According to r²SCAN, YNi$_{2}$Si$_{2}$ (I4/mmm) has a 450 nm reflectance of 38 %, a 550 nm reflectance of 38 %, a 633 nm reflectance of 48 % and a 650 nm reflectance of 50 %.
At the r²SCAN level, Ti$_{4}$RuAg (P4/mmm) shows a 450 nm reflectance of 56 %, a 550 nm reflectance of 59 %, a 633 nm reflectance of 59 % and a 650 nm reflectance of 58 %.
At the r²SCAN level, LaRh2SnGe (P4/nmm) shows a 450 nm reflectance of 44 %, a 550 nm reflectance of 48 %, a 633 nm reflectance of 53 % and a 650 nm reflectance of 53 %.
At the r²SCAN level, Pa$_{2}$Os$_{2}$In (P4/mbm) shows a 450 nm reflectance of 61 %, a 550 nm reflectance of 59 %, a 633 nm reflectance of 64 % and a 650 nm reflectance of 64 %.
According to r²SCAN, Sr$_{2}$PtP$_{2}$ (C2/m) has a 450 nm reflectance of 32 %, a 550 nm reflectance of 31 %, a 633 nm reflectance of 35 % and a 650 nm reflectance of 36 %.
At the r²SCAN level, Ca$_{4}$Mg$_{3}$Zn$_{2}$ (C2/m) shows a 450 nm reflectance of 67 %, a 550 nm reflectance of 74 %, a 633 nm reflectance of 75 % and a 650 nm reflectance of 75 %.
At the r²SCAN level, Cr3Rh2Ir3 (Immm) shows a 450 nm reflectance of 65 %, a 550 nm reflectance of 62 %, a 633 nm reflectance of 64 % and a 650 nm reflectance of 64 %.
According to r²SCAN, Ca$_{3}$Pt$_{7}$B$_{2}$ (R$\bar{3}$m) has a 450 nm reflectance of 51 %, a 550 nm reflectance of 60 %, a 633 nm reflectance of 63 % and a 650 nm reflectance of 64 %.